Simulation summary

r2SCAN molecular dynamics gives the recoil ejection of As from the surface of initially clean GaAs(110) surface with Cl added to a coverage of 3.0 × 10¹⁴ cm⁻² (kick along the outward normal to the As atom, which has 2 As-Ga and 1 As-As bonds to the surface and lies 0.50 Å below the highest atom, 1.35 nm² cell at 0 K, one trajectory after a recoil of 6.337 eV) a normal translational energy En of As at time 14.42 fs of 5.32 eV, a normal translational energy En of As at time 27.38 fs of 3.74 eV, a normal translational energy En of As at time 47.23 fs of 1.93 eV, a normal translational energy En of As at time 73.39 fs of 1.12 eV, a normal translational energy En of As at time 104.65 fs of 0.82 eV and a normal translational energy En of As at time 140.37 fs of 0.65 eV.